Calculated properties

Calculations on the F-43m InSb host with nitrogen incorporated at 3.12% of the antimony lattice positions (4.5×10²⁰ cm⁻³) (ordered neutral dopants, undoped-host lattice (r2SCAN+rVV10), site sym. -43m) with r²SCAN (remark: not checked against measurements) yield an average N nearest-neighbor distance of 2.277 Å, a N off-center displacement of 0.00 Å and a mean undoped-host bond length at the substitution site of 2.824 Å.